BaSn2O3 (space group C2/c); GW (G0W0 from r²SCAN); calculated VBM–CBM gap: 2.29 eV
ZnMnO3 (space group C2/m); HSE06; calculated VBM–CBM gap: 3.18 eV
Sc3Au3Sb4 (space group I-43d); HSE06; calculated VBM–CBM gap: 0.82 eV
Sn(AsO4)(OH) (space group P-1); HSE06; calculated VBM–CBM gap: 4.52 eV
K2YbMgAs2 (space group P-4m2); r²SCAN+rVV10; calculated VBM–CBM gap: 0.26 eV
Rb2BiCo3F12 (space group C2/m); HSE06; calculated VBM–CBM gap: 1.39 eV
Na2CePuBr8 (space group P2/m); r²SCAN+U; calculated VBM–CBM gap: 1.59 eV
CuSnF5 (space group C2/c); HSE06; calculated VBM–CBM gap: 0.92 eV
Sc2V4Zn3C3 (space group C2/c); r2SCAN; calculated VBM–CBM gap: 0.00 eV
LiTl3Co2Cl8 (space group P-3m1); HSE06; calculated VBM–CBM gap: 4.23 eV
Ag3Fe2Br8 (space group C2/m); HSE06; calculated VBM–CBM gap: 0.80 eV
CsLi2I3 (space group Cmcm); r²SCAN+rVV10; calculated VBM–CBM gap: 4.57 eV
SrAg2 (space group Imma); r2SCAN; calculated VBM–CBM gap: 0.00 eV
Sn3O4 (space group Pbam); HSE06; calculated VBM–CBM gap: 1.78 eV; vs observed: Sn3O4 (phase not stated): optical gap = 2.62 eV (hydrothermally grown microspheres)
Na2CuRhF8 (space group P-1); HSE06; calculated VBM–CBM gap: 2.49 eV
Cs2Mn3CrF12 (space group R-3m); HSE06; calculated VBM–CBM gap: 0.00 eV
K9BiP4S16 (space group P21212); HSE06; calculated VBM–CBM gap: 2.89 eV
AmI2·2H2O (space group C2/c); HSE06; calculated VBM–CBM gap: 2.46 eV
C16H14MnN3O4 (space group P-1); HSE06; calculated VBM–CBM gap: 3.39 eV
Na4VSe4 (space group P42/nmc); HSE06; calculated VBM–CBM gap: 1.38 eV
K3Ce2ZrSe6 (space group C2/m); r²SCAN+rVV10; calculated VBM–CBM gap: 0.15 eV
ordered TlI0.5Br1.5 (space group Ibam); HSE06; calculated VBM–CBM gap: 2.41 eV
KBH4 (space group P42/nmc); HSE06; calculated VBM–CBM gap: 7.40 eV
Nd2Zn15Ge2 (space group R-3m); r2SCAN (remark: 4f levels left out); calculated VBM–CBM gap: 0.00 eV